| formula | case | functional | remark | minimum adsorbate–surface N–Mo distance [Å] | N-N bond length of the adsorbed species [Å] |
|---|---|---|---|---|---|
| N₂ adsorbed on the Mo(110) surface with 2.3 preadsorbed acetylacetonate ligands per nm² | 1.75 nm² cell, acac: acetylacetonate | rev-vdW-DF2 | the layer rearranges into a higher form than its reference, and a lower one may exist; the layer has a lower arrangement that the search missed | 2.02 | 1.32 |